monoclinic InGaSe₃ (space group Cc), (010) surface plane, 17.9 Å film by r2SCAN+D3(BJ)-ATM → E_vac − E_VBM 6.02 eV
monoclinic ordered WSe₁.₅Te₀.₅ (space group Pm), two-dimensional structure, 1 layer by rev-vdW-DF2 (remark: doubtful) → E_vac − E_VBM 5.18 eV